{"compound": "bare Pt(111)", "system": "one impact of a neutral 4 eV Xe atom, incident at 45° from the normal, on a line that passes 1.37 Å from Pt at the top and 0.74 Å from Pt at the top, slab at 0 K", "method": "r²SCAN molecular dynamics", "remark": "one trajectory, not a mean", "maximum penetration depth of Xe below the topmost surface atom (negative if above it) [Å]": -2.11, "minimum projectile–Pt distance along the trajectory [Å]": 2.27, "largest kinetic energy acquired by a recoiling Pt atom of the target [eV]": 0.76}